Computed values

r2SCAN+rVV10 predicts that Pu3K4SbS8 (#166) has an average Bader volume per K atom of 20.9 Å3, an average Bader volume per Pu atom of 20.8 Å3, an average Bader volume per Sb atom of 20.9 Å3 and an average Bader volume per S atom of 32.2 Å3. r2SCAN+rVV10 gives IrTe7Br7 (#2) an average Bader volume per Ir atom of 20.2 Å3, an average Bader volume per Te atom of 28.6 Å3 and an average Bader volume per Br atom of 34.9 Å3.